{"compound": "Rh₄Co₆NiRu", "space_group": "P1̄, #2", "method": "r²SCAN", "density of states within about 0.4 eV of the Fermi energy [states/eV per atom]": 1.016, "spin polarisation of the electronic states near the Fermi level [%]": -42.07, "maximum local spin moment [Bohr magnetons]": 2.105}